DFT results

DFT-r2SCAN predicts that CsHBr₂ (I4/mcm, No. 140) has a shear modulus (Hill average) of 4.92 GPa, a Young's modulus (Hill average) of 12.85 GPa, an elastic constant C11 of 17.73 GPa, an elastic constant C12 of 10.17 GPa, an elastic constant C13 of 7.80 GPa and an elastic constant C33 of 14.31 GPa.
PET-OMat-S+D3(BJ) (machine-learned potential) predicts that Sc₂AlN₃ (I4/mmm, No. 139) has a shear modulus (Hill average) of 164.9 GPa, a Young's modulus (Hill average) of 394.4 GPa, a Poisson's ratio (Hill average) of 0.196, a longitudinal speed of sound in a polycrystal of 10.15 km/s, a transverse speed of sound in a polycrystal of 6.242 km/s and an elastic Debye temperature of 939.8 K.